DFT results

orthorhombic ordered Mg₀.₂₅Zn₀.₇₅O (space group Cmmm, No. 65) (uniaxially strained by -3.6% along [100]) was studied in DFT-r2SCAN, where its energy relative to the unstrained structure equals 9.456 meV atom⁻¹ and its uniaxial tensile stress (negative in compression) equals -8.958 GPa.
Within DFT-r2SCAN, rhombohedral ordered Cd₀.₂Zn₀.₈Se (space group R3m, No. 160) (-2.25% (0001) biaxial strain, out-of-plane dimension fixed) is found to have an energy relative to the unstrained structure of 11.35 meV atom⁻¹ and a mean in-plane stress (negative in compression) of -3.554 GPa.
Within DFT (LDA), HP-bismuth oxide (-0.8% (10-10) biaxial strain) is found to have an energy relative to the unstrained structure of 0.744 meV atom⁻¹ and a mean in-plane stress (negative in compression) of -1.065 GPa.
Within DFT (LDA), rhombohedral Bi2Se3 (space group R-3m) (+1.2% uniaxial strain along [11-20]) is found to have an energy relative to the unstrained structure of 0.816 meV atom⁻¹ and a uniaxial tensile stress (negative in compression) of 0.803 GPa.
cubic tin disulfide (space group Fd-3m, No. 227) (shear strain of +5.4% between the [001] and [110] directions) was studied in DFT-r2SCAN, where its energy relative to the unstrained structure equals 8.320 meV atom⁻¹ and its shear component of the stress tensor equals 2.086 GPa.
WC-type molybdenum mononitride (shear strain of +1.2% between the [11-20] and [0001] directions) was studied in PET-OMat-S (machine-learned potential), where its energy relative to the unstrained structure equals 0.537 meV atom⁻¹ and its shear component of the stress tensor equals 1.268 GPa.
NbAs (space group I41md) (+2% biaxial strain in the (110) plane, other dimensions held) was studied in DFT-r2SCAN, where its energy relative to the unstrained structure equals 17.63 meV atom⁻¹ and its mean in-plane stress (negative in compression) equals 7.595 GPa.
GeSi5 (space group I-4m2) (-2.4% uniaxial strain along [001]) was studied in DFT-PBEsol, where its energy relative to the unstrained structure equals 4.211 meV atom⁻¹ and its uniaxial tensile stress (negative in compression) equals -2.687 GPa.
Within PET-OMAD-S+D3(BJ) (machine-learned potential), 21R-silicon carbide (uniaxially strained by +3.6% along [1-100]) is found to have an energy relative to the unstrained structure of 17.84 meV atom⁻¹ and a uniaxial tensile stress (negative in compression) of 15.51 GPa.
Si (space group Ia-3) (-3% biaxial strain in the (001) plane, other dimensions held) was studied in DFT-PBEsol, where its energy relative to the unstrained structure equals 23.66 meV atom⁻¹ and its mean in-plane stress (negative in compression) equals -7.611 GPa.
tetragonal Si₅C₃Ge₂ (space group I-4m2, No. 119) (+1.6% (001) biaxial strain) was studied in HISS (remark: doubtful), where its energy relative to the unstrained structure equals 6.881 meV atom⁻¹.
rhombohedral Al₅Ga₂P₄Sb₃ (space group R3m, No. 160) (+4.5% (11-20) biaxial strain) was studied in DFT-PBEsol, where its energy relative to the unstrained structure equals 39.65 meV atom⁻¹ and its mean in-plane stress (negative in compression) equals 5.645 GPa.